Calculated properties

With r2SCAN, we obtain for Mg3Zn2Te5 (I-4m2) (+2.25% axial strain in the [001] direction) a mean transverse normal strain of -0.842 %.
With r²SCAN+D3(BJ), we obtain for Sn3Pt2S8Se2 (P3m1) (-0.5% uniaxial strain along [11-20]) a mean transverse normal strain of 0.166 %.
With r2SCAN, we obtain for InAl4P4As (R3m) (+1% axial strain in the [1-100] direction) a mean transverse normal strain of -0.248 %.
Calculations on NiSn (P63/mmc) (-0.75% uniaxial strain along [0001]) with r2SCAN yield a mean transverse normal strain of 0.244 %.
Calculations on MgAl2TiO6 (R3) (-3.6% uniaxial strain along [0001]) with HSE06 yield a mean transverse normal strain of 0.729 %.
With r2SCAN, we obtain for La2Rh4NiPdB2 (I4/mmm) (+3% axial strain in the [001] direction) a mean transverse normal strain of -0.741 %.
With r2SCAN, we obtain for YBaCuFeO5 (P4mm) (+1% axial strain in the [001] direction) (remark: not the ground state) a mean transverse normal strain of -0.160 %.
Calculations on Hf3Pt2SSe9 (P3m1) (-0.5% axial strain in the [1-100] direction) with r²SCAN+rVV10 yield a mean transverse normal strain of 0.141 %.
With r2SCAN, we obtain for chalcopyrite CuBSe2 (I-42d) (-1.5% uniaxial strain along [110]) a mean transverse normal strain of 0.392 %.
Calculations on rhombohedral tetraaluminium tricarbide (-3% axial strain in the [1-100] direction) with r2SCAN yield a mean transverse normal strain of 0.668 %.
Calculations on stannite Cu2ZnGeS4 (I-42m) (+0.8% uniaxial strain along [001]) with HSE06 yield a mean transverse normal strain of -0.285 %.
With r2SCAN, we obtain for LaScIn2O6 (R-3) (+1.6% uniaxial strain along [11-20]) a mean transverse normal strain of -0.475 %.
With r2SCAN, we obtain for LuCo2Ge2 (I4/mmm) (+1.5% axial strain in the [001] direction) a mean transverse normal strain of -0.434 %.
With r2SCAN, we obtain for In7N2P4As (R3m) (-1.5% axial strain in the [11-20] direction) a mean transverse normal strain of 0.440 %.
With HSE06, we obtain for CaCd2Zn2Te5 (R3m) (+1.5% uniaxial strain along [0001]) a mean transverse normal strain of -0.433 %.
Calculations on Hf6NiGe2 (P-62m) (+1% axial strain in the [0001] direction) with r2SCAN yield a mean transverse normal strain of -0.363 %.
With PBEsol, we obtain for BaAg2Br8 (I422) (-1% axial strain in the [110] direction) a mean transverse normal strain of 0.284 %.
Calculations on fct CoPt (+2% axial strain in the [001] direction) with r2SCAN yield a mean transverse normal strain of -0.542 %.
With r2SCAN, we obtain for wurtzite zinc telluride (+0.75% axial strain in the [11-20] direction) a mean transverse normal strain of -0.206 %.
With r2SCAN, we obtain for Lu2PdAg (P4/mmm) (+0.5% axial strain in the [110] direction) a mean transverse normal strain of -0.161 %.
Calculations on InAlN2 (I-42d) (-1.5% axial strain in the [001] direction) with r2SCAN yield a mean transverse normal strain of 0.554 %.
With r²SCAN+D3(BJ), we obtain for Zr2SnS2Se4 (P3m1) (+2.4% axial strain in the [11-20] direction) a mean transverse normal strain of -0.528 %.
With r2SCAN, we obtain for MgZnS2 (P3m1) (+1% uniaxial strain along [1-100]) a mean transverse normal strain of -0.313 %.
With r2SCAN, we obtain for Ga2Se2Te (I41md) (-1% axial strain in the [001] direction) a mean transverse normal strain of 0.165 %.
With r2SCAN, we obtain for YPtAuAg (I-4m2) (+1% uniaxial strain along [001]) a mean transverse normal strain of -0.506 %.
With r2SCAN, we obtain for CuAu-ordered InGaP2 (P-4m2) (+1% uniaxial strain along [001]) a mean transverse normal strain of -0.329 %.
Calculations on BaCuAlSi2 (I-4m2) (-0.8% axial strain in the [001] direction) with r2SCAN yield a mean transverse normal strain of 0.234 %.
Calculations on Sr2Ca2SbBiO (I4mm) (+1% uniaxial strain along [001]) with r2SCAN yield a mean transverse normal strain of -0.177 %.
Calculations on In3GaP3Sb (R3m) (-3% axial strain in the [1-100] direction) with r2SCAN yield a mean transverse normal strain of 0.812 %.
With r2SCAN, we obtain for CaSiTeO6 (P-6c2) (+1.5% axial strain in the [0001] direction) a mean transverse normal strain of -0.163 %.
Calculations on GaAl3SbAs3 (R3m) (-3.6% axial strain in the [1-100] direction) with r2SCAN yield a mean transverse normal strain of 0.895 %.
Calculations on Na2PbCdCl6 (R3) (+1.5% uniaxial strain along [1-100]) with r2SCAN yield a mean transverse normal strain of -0.539 %.